Computed values

| Crystal | Case | Functional | Remark | Result |
|---|---|---|---|---|
| a-InGaZnO (In:Ga:Zn = 3:1:2) | O atom (bonded to 3 In; to 4 In without the defect; 2.20 Å from the defect) at an O vacancy (charge 0; the missing O was bonded to 3 In and 1 Zn; nearest metals Zn at 1.6 Å, In at 1.9 Å, In at 2.5 Å, In at 2.9 Å and In at 3.1 Å) | LAK on r2SCAN geometries | such values missed their lab check; a learned potential made the glass; it may ionize in a larger cell | ¹⁷O C_Q 4.20 MHz |
| a-InGaZnO (In:Ga:Zn = 2:1:1) | O atom (bonded to 4 In; 3.08 Å from the defect) at an O vacancy holding two H (charge +2; as one H on metal and a hydroxyl; the missing O was bonded to 3 In and 1 Zn; nearest metals Zn at 1.8 Å, In at 2.1 Å, In at 2.4 Å, In at 2.4 Å and Ga at 3.8 Å) | LAK on r2SCAN geometries | such values missed their lab check; a learned potential made the glass | ¹⁷O C_Q -2.63 MHz |
| InGaZnO4 (amorphous, low density, 5.53 g/cm³) | O atom (bonded to 1 In, 1 Ga and 1 Zn; to 2 In, 1 Ga and 1 Zn without the defect; 1.72 Å from the defect) at an O vacancy (charge +2; the missing O was bonded to 2 Ga and 1 Zn; nearest metals Ga at 1.8 Å, Zn at 2.0 Å, Ga at 2.1 Å, Ga at 3.3 Å and Ga at 3.7 Å) | HSE06 on r2SCAN geometries | such values missed their lab check; a learned potential made the glass | ¹⁷O C_Q 5.60 MHz |
| a-InGaZnO (In:Ga:Zn = 1:1:4) | O atom (bonded to 1 In, 1 Ga and 2 Zn at 1.86 to 2.28 Å), non-defective cell, melt-quench realization 4 | HSE06 on r2SCAN geometries | such values missed their lab check; a learned potential made the glass | ¹⁷O C_Q -2.21 MHz |
| a-InGaZnO (In:Ga:Zn = 1:3:6) | O atom (bonded to 1 Ga and 3 Zn; 3.79 Å from the defect) at interstitial H (charge -1; as a hydroxyl; nearest metals Zn at 2.4 Å, Zn at 2.4 Å, In at 2.6 Å, Zn at 2.7 Å and Zn at 2.7 Å) | HSE06 on r2SCAN geometries | such values missed their lab check; a learned potential made the glass; metals trap two of the electrons, and in HSE06 such forms are almost never as stable as charge +1; the sign means little, as η is near 1 | ¹⁷O C_Q 2.21 MHz |
| a-InGaZnO (In:Ga:Zn = 1:3:2) | O atom (bonded to 3 Ga; 2.84 Å from the defect) at an O vacancy holding two H (charge 0; as two H on metals; the missing O was bonded to 2 Ga and 1 Zn; nearest metals Ga at 1.9 Å, Ga at 2.0 Å, Zn at 2.2 Å, Ga at 3.1 Å and Ga at 3.2 Å) | DFT (r2SCAN) | such values missed their lab check; a learned potential made the glass | ¹⁷O C_Q 6.22 MHz; asymmetry parameter of the nuclear quadrupole interaction 0.18 |
| amorphous form of In2O3 | O atom (bonded to 4 In; 3.52 Å from the defect) at interstitial H (charge -1; as a hydroxyl; nearest metals In at 2.6 Å, In at 2.7 Å, In at 2.8 Å, In at 2.9 Å and In at 2.9 Å) | HSE06 on r2SCAN geometries | such values missed their lab check; a learned potential made the glass; it may ionize in a larger cell; metals trap two of the electrons, and in HSE06 such forms are almost never as stable as charge +1; includes a lasting rearrangement of the glass | ¹⁷O C_Q -3.25 MHz |
| amorphous In-Ga-Zn oxide (In:Ga:Zn = 5:1:6) | O atom (bonded to 1 In and 3 Zn; 2.41 Å from the defect) at interstitial H (charge +1; as a hydroxyl; nearest metals Zn at 2.2 Å, Zn at 2.3 Å, Zn at 2.4 Å, In at 2.8 Å and In at 2.9 Å) | LAK on r2SCAN geometries | such values missed their lab check; a learned potential made the glass; the sign means little, as η is near 1 | ¹⁷O C_Q 1.71 MHz |
| a-InGaZnO (In:Ga:Zn = 10:1:1) | O atom (bonded to 4 In; 2.87 Å from the defect) at interstitial H (charge -1; as H on metal; nearest metals In at 1.8 Å, In at 2.1 Å, In at 2.9 Å, In at 2.9 Å and In at 3.2 Å) | DFT (r2SCAN) | such values missed their lab check; a learned potential made the glass; usually not the lowest form at this charge | ¹⁷O C_Q -1.73 MHz; asymmetry parameter of the nuclear quadrupole interaction 0.20 |
| amorphous oxide of Ga and Zn in the atomic ratio 1:2 | O atom (bonded to 3 Ga and 1 Zn; 3.80 Å from the defect) at interstitial H (charge +1; as a hydroxyl; nearest metals Ga at 2.4 Å, Zn at 2.5 Å, Zn at 2.5 Å, Zn at 2.6 Å and Zn at 2.8 Å) | DFT (r2SCAN) | such values missed their lab check; a learned potential made the glass; includes a lasting rearrangement of the glass | ¹⁷O C_Q 2.02 MHz; asymmetry parameter of the nuclear quadrupole interaction 0.80 |
| amorphous oxide of Ga and Zn in the atomic ratio 1:1 | O atom (bonded to 2 Ga and 2 Zn; 2.92 Å from the defect) at an O vacancy holding one H (charge +1; as H on metal; the missing O was bonded to 1 Ga and 3 Zn; nearest metals Zn at 1.7 Å, Zn at 1.8 Å, Zn at 2.6 Å, Ga at 3.2 Å and Ga at 3.2 Å) | DFT (r2SCAN) | such values missed their lab check; a learned potential made the glass; includes a lasting rearrangement of the glass | ¹⁷O C_Q 2.45 MHz; asymmetry parameter of the nuclear quadrupole interaction 0.32 |
| amorphous oxide of In and Ga in the atomic ratio 1:1 | O atom (bonded to 3 Ga; 2.66 Å from the defect) at an O vacancy holding one H (charge -1; as H on metal; the missing O was bonded to 2 In and 1 Ga; nearest metals In at 1.8 Å, In at 2.1 Å, Ga at 2.1 Å, In at 3.7 Å and Ga at 3.7 Å) | LAK on r2SCAN geometries | such values missed their lab check; a learned potential made the glass; metals trap two of the electrons, and in HSE06 such forms are almost never as stable as charge +1 | ¹⁷O C_Q 5.77 MHz |
| a-InGaZnO (In:Ga:Zn = 1:4:1) | O atom (bonded to 3 Ga at 1.87 to 1.92 Å), non-defective cell, melt-quench realization 1 | DFT (r2SCAN) | such values missed their lab check; a learned potential made the glass | ¹⁷O C_Q 4.60 MHz; asymmetry parameter of the nuclear quadrupole interaction 0.27 |
| amorphous oxide of In and Zn in the atomic ratio 1:5 | O atom (bonded to 2 In and 2 Zn; 2.71 Å from the defect) at an O vacancy (charge 0; the missing O was bonded to 4 Zn; nearest metals Zn at 1.7 Å, Zn at 1.9 Å, Zn at 2.1 Å, Zn at 2.8 Å and Zn at 2.9 Å) | HSE06 on r2SCAN geometries | such values missed their lab check; a learned potential made the glass; it may ionize in a larger cell | ¹⁷O C_Q 3.44 MHz |
| amorphous form of Ga2O3 | O atom (bonded to 4 Ga; 2.52 Å from the defect) at interstitial H (charge -1; as a hydroxyl; nearest metals Ga at 2.4 Å, Ga at 2.6 Å, Ga at 2.7 Å, Ga at 2.8 Å and Ga at 2.9 Å) | HSE06 on r2SCAN geometries | such values missed their lab check; a learned potential made the glass; metals trap two of the electrons, and in HSE06 such forms are almost never as stable as charge +1; includes a lasting rearrangement of the glass | ¹⁷O C_Q -2.38 MHz |
| amorphous oxide of Ga and Zn in the atomic ratio 1:5 | O atom (bonded to 4 Zn at 1.92 to 1.97 Å), non-defective cell, melt-quench realization 2 | LAK on r2SCAN geometries | such values missed their lab check; a learned potential made the glass; the sign means little, as η is near 1 | ¹⁷O C_Q 1.63 MHz |
| a-InGaZnO (In:Ga:Zn = 2:3:1) | O atom (bonded to 1 In and 2 Ga at 1.87 to 2.17 Å), non-defective cell, melt-quench realization 1 | LAK on r2SCAN geometries | such values missed their lab check; a learned potential made the glass | ¹⁷O C_Q 3.92 MHz |
| amorphous oxide of In and Zn in the atomic ratio 1:1 | O atom (bonded to 2 In and 2 Zn; 3.94 Å from the defect) at interstitial H (charge -1; as H on metal; nearest metals In at 1.8 Å, Zn at 2.3 Å, Zn at 2.6 Å, Zn at 2.7 Å and In at 3.2 Å) | LAK on r2SCAN geometries | such values missed their lab check; a learned potential made the glass; usually not the lowest form at this charge | ¹⁷O C_Q -1.16 MHz |
| amorphous In-Ga-Zn oxide (In:Ga:Zn = 1:1:2) | O atom (bonded to 2 In and 2 Zn; 3.05 Å from the defect) (the higher in coupling of 2 such) at an O vacancy (charge 0; the missing O was bonded to 1 In, 1 Ga and 2 Zn; nearest metals In at 1.5 Å, Zn at 2.2 Å, Zn at 2.3 Å, Ga at 2.7 Å and Zn at 3.5 Å) | DFT (r2SCAN) | such values missed their lab check; a learned potential made the glass | ¹⁷O C_Q 2.03 MHz; asymmetry parameter of the nuclear quadrupole interaction 0.50 |
| a-InGaZnO (In:Ga:Zn = 3:2:1) | O atom (bonded to 1 In, 1 Ga and 1 Zn; 2.65 Å from the defect) at an O vacancy holding one H (charge +1; as H on metal; the missing O was bonded to 2 In and 1 Zn; nearest metals In at 1.9 Å, Zn at 2.3 Å, In at 2.6 Å, Ga at 2.9 Å and Ga at 3.3 Å) | HSE06 on r2SCAN geometries | such values missed their lab check; a learned potential made the glass; includes a lasting rearrangement of the glass | ¹⁷O C_Q 4.55 MHz |
| amorphous oxide of In and Zn in the atomic ratio 1:3 | O atom (bonded to 1 In and 3 Zn at 1.97 to 2.08 Å), non-defective cell, melt-quench realization 4 | r2SCAN with semicore states | such values missed their lab check; a learned potential made the glass | ¹⁷O C_Q -2.14 MHz |
| amorphous In-Ga-Zn oxide (In:Ga:Zn = 3:1:1) | O atom (bonded to 1 In and 2 Ga; 3.20 Å from the defect) at an O vacancy holding two H (charge +2; as one H on metal and a hydroxyl; the missing O was bonded to 3 In and 1 Ga; nearest metals Ga at 1.7 Å, In at 2.3 Å, In at 2.6 Å, In at 2.9 Å and In at 3.3 Å) | HSE06 on r2SCAN geometries | such values missed their lab check; a learned potential made the glass | ¹⁷O C_Q 5.17 MHz |
| amorphous Ga-Zn oxide (Ga:Zn = 5:1) | O atom (bonded to 3 Ga; 2.38 Å from the defect) at interstitial H (charge -1; as H on metal; nearest metals Ga at 1.7 Å, Ga at 2.0 Å, Ga at 2.2 Å, Ga at 2.7 Å and Ga at 2.9 Å) | LAK on r2SCAN geometries | such values missed their lab check; a learned potential made the glass; usually not the lowest form at this charge | ¹⁷O C_Q 5.78 MHz |
| amorphous oxide of In and Ga in the atomic ratio 1:5 | O atom (bonded to 3 Ga; 3.85 Å from the defect) (the lower in coupling of 2 such) at interstitial H (charge +1; as a hydroxyl; nearest metals Ga at 2.4 Å, Ga at 2.6 Å, In at 2.7 Å, Ga at 2.9 Å and Ga at 3.6 Å) | LAK on r2SCAN geometries | such values missed their lab check; a learned potential made the glass | ¹⁷O C_Q 4.36 MHz |